Computed values

* AgCuZr2 (P4mm): r2SCAN+SOC heat of formation -0.1 eV/atom
* Sr3CaS2O2 (P4/mmm): GGA-PBEsol heat of formation -2.2 eV/atom
* Ti2Zn5Ir (I4/mmm): GGA-PBEsol heat of formation -0.3 eV/atom
* CN3NbZr3 (Amm2): rMS-RPBEl (remark: doubtful: it includes the strain energy of another functional's geometry) heat of formation -1.3 eV/atom
* Ti2Bi (I4/mmm): GGA-PBEsol heat of formation -0.2 eV/atom
* LiMgN3O6 (R3m): r²SCAN heat of formation -0.9 eV/atom
* C4GePb2Si3 (I-4m2): HSE heat of formation 0.7 eV/atom
* O4Pd3 (Cmmm): r2SCAN+rVV10 heat of formation -0.3 eV/atom
* Li3SbSe2S2 (Fmm2): PET-OMat-S+D3(BJ) (machine-learned potential) heat of formation -0.9 eV/atom
* Cd3SnS4 (P4/mmm): vdW-DF3-opt1 heat of formation -0.6 eV/atom
* Al4Ga3InSb8 (R3m): PET-OMat-S (machine-learned potential) heat of formation -0.1 eV/atom
* AuLa2Sc (P4mm): GGA-PBEsol heat of formation -0.4 eV/atom
* ClSe2 (C2/m): r2SCAN+D3(BJ) heat of formation -0.2 eV/atom
* InN (P-6m2): PET-OMat-S (machine-learned potential) heat of formation 0.6 eV/atom; vs expt.: InN (P63mc): formation enthalpy = -4.2 kcal/mol (298 K)
* Ga2In2NSb3 (Pmm2): r2SCAN+SOC heat of formation 0.0 eV/atom
* CdCu2S3SnTe (Cm): GGA-PBEsol heat of formation -0.4 eV/atom
* Nb3Se10V (P1): GGA-PBEsol heat of formation -0.5 eV/atom
* Cu3Nb2 (Immm): SevenNet-0 (machine-learned potential) heat of formation 0.1 eV/atom
* Al2CrZn (I-4m2): r²SCAN (remark: doubtful: a missing or small moment may come from starting with too little spin, or none) heat of formation 0.0 eV/atom
* Br2PdTe (P2_1/m): LDA (remark: doubtful: it includes the strain energy of another functional's geometry) heat of formation -0.6 eV/atom
* MoSi2Zr3 (Cmmm): mBEEF (remark: doubtful: it includes the strain energy of another functional's geometry) heat of formation -0.5 eV/atom
* Ca2P2SSr2 (I4/mmm): r²SCAN heat of formation -1.4 eV/atom
* Al2GaN5Sc2 (R3m): SevenNet-0+D3(BJ) (machine-learned potential) heat of formation -1.4 eV/atom
* HfInNb3Pd (P1): BLYP (remark: doubtful: it includes the strain energy of another functional's geometry) heat of formation -0.1 eV/atom